DFT results

Compound & Space group & Functional & Remark & Result \\
\hline
Ag₂Al₂SnS₆ & C2/m & r²SCAN & without LO-TO splitting & highest Γ-point phonon frequency 430 cm^-1 \\
Sc3SbTe2 & Immm & r2SCAN+rVV10 & - & rms vibrational amplitude of scandium along a single axis at T = 298 K 0.109 Å; rms vibrational amplitude of antimony along a single axis at T = 298 K 0.092 Å; rms vibrational amplitude of tellurium along a single axis at T = 298 K 0.092 Å \\